HfCl4 on a-SiO2 with 2.1 OSiMe3 and 2.1 OH per nm², coverage 0.69 per nm², intact | r2SCAN+rVV10 (remark: not checked against measurements; distant slab atoms move, so it may depend on the cell's size; one small patch, and a learned potential made the glass; the surface is metastable, as it has a lower form) | adsorption energy (negative if bound): -1.42 eV
Cu(acac)2 adsorbed on α-Al2O3(0001), hydroxylated to 15.3 bridging OH per nm², coverage 0.73 per nm², intact | RPBE-D3//r2SCAN+rVV10 (remark: not checked against measurements) | adsorption energy (negative if bound): -1.93 eV
GeH4 at the mono-H-terminated Si(111) surface, one H per topmost Si, coverage 0.87 per nm², intact | HSE06-D3//r2SCAN+rVV10 (remark: not checked against measurements) | adsorption energy (negative if bound): -0.22 eV
BMe3 adsorbed on fluorinated monoclinic HfO2(-111), with 18.3 F per nm², coverage 0.76 per nm², intact | ωB97M-V//r2SCAN+rVV10 (remark: not checked against measurements; the surface is metastable, as it has a lower form) | adsorption energy (negative if bound): -0.46 eV
NHNH/Mo(321) adsorption system | RPBE//rev-vdW-DF2 (remark: the same calculation in rev-vdW-DF2 missed its lab check) | adsorption energy E_ads (negative = bound): -2.68 eV | E_f (vs. NH3(g), H2(g)): 0.58 eV